Computed values

Calculations on TaMoSe4 (P-6m2) (uniaxial strain ε = +2.4% along [1-100]) with PBE+D3(BJ) yield a volume of 21 Å³ per atom.
With MACE-MPA-0 (machine-learned potential), we obtain for Hg2ZnTe3 (Imm2) a volume of 34 Å³ per atom.